* Ba4Sn2Bi5 (space group I4/mmm): r2SCAN meta-GGA width of the photon-energy range with indefinite permittivity 2.24 eV, chroma C* 10, lightness L* 83, a* (+ red, − green) 2, CIELAB yellow-blue coordinate b* 10, minimum plasma energy over polarizations 0.22 eV
* TmTaB4 (space group Pbam): r2SCAN meta-GGA width of the photon-energy range with indefinite permittivity 0.00 eV, chroma C* 1, lightness L* 73, a* (+ red, − green) -1, CIELAB yellow-blue coordinate b* 1, minimum plasma energy over polarizations 1.68 eV
* Ti2NbBi (space group P4/mmm, no. 123): r2SCAN meta-GGA width of the photon-energy range with indefinite permittivity 0.00 eV, chroma C* 3, lightness L* 79, a* (+ red, − green) -1, CIELAB yellow-blue coordinate b* 2, minimum plasma energy over polarizations 3.42 eV
* Fe8Al3 (space group R-3m, no. 166): r2SCAN meta-GGA width of the photon-energy range with indefinite permittivity 0.00 eV, chroma C* 6, lightness L* 79, a* (+ red, − green) 1, CIELAB yellow-blue coordinate b* 6, minimum plasma energy over polarizations 5.58 eV
* GeNbTe6 (space group C2/m, no. 12): r2SCAN+rVV10 width of the photon-energy range with indefinite permittivity 0.00 eV, chroma C* 3, lightness L* 73.7, a* (+ red, − green) 0.00, CIELAB yellow-blue coordinate b* 3, minimum plasma energy over polarizations 1.05 eV
* Sb4AsSe7 (space group P-3m1): r2SCAN meta-GGA width of the photon-energy range with indefinite permittivity 0.00 eV, chroma C* 3, lightness L* 85, a* (+ red, − green) -3, CIELAB yellow-blue coordinate b* 1, minimum plasma energy over polarizations 1.47 eV
* PbGe3 (space group P-4m2, no. 115): r2SCAN+rVV10 width of the photon-energy range with indefinite permittivity 0.00 eV, chroma C* 2, lightness L* 72, a* (+ red, − green) 1, CIELAB yellow-blue coordinate b* -2, minimum plasma energy over polarizations 1.70 eV
* WRu3 (space group P63/mmc, no. 194): r2SCAN meta-GGA width of the photon-energy range with indefinite permittivity 0.00 eV, chroma C* 1, lightness L* 83, a* (+ red, − green) -1, CIELAB yellow-blue coordinate b* 0.0, minimum plasma energy over polarizations 5.01 eV
* Os3Sn7 (space group Im-3m, no. 229): r2SCAN meta-GGA width of the photon-energy range with indefinite permittivity 0.00 eV, chroma C* 12, lightness L* 67.5, a* (+ red, − green) 0.00, CIELAB yellow-blue coordinate b* -12, minimum plasma energy over polarizations 2.58 eV
* FeSiB (space group C2/m, no. 12): r2SCAN meta-GGA width of the photon-energy range with indefinite permittivity 0.00 eV, chroma C* 2, lightness L* 76, a* (+ red, − green) 0.00, CIELAB yellow-blue coordinate b* 1, minimum plasma energy over polarizations 0.78 eV
* Ac2Hg5 (space group Cmcm, no. 63): r2SCAN meta-GGA width of the photon-energy range with indefinite permittivity 0.00 eV, chroma C* 3, lightness L* 82, a* (+ red, − green) 1, CIELAB yellow-blue coordinate b* 3, minimum plasma energy over polarizations 2.70 eV
* DyNi6Si4 (space group P-6m2, no. 187): r2SCAN meta-GGA width of the photon-energy range with indefinite permittivity 0.00 eV, chroma C* 6, lightness L* 75, a* (+ red, − green) -1, CIELAB yellow-blue coordinate b* 6, minimum plasma energy over polarizations 3.11 eV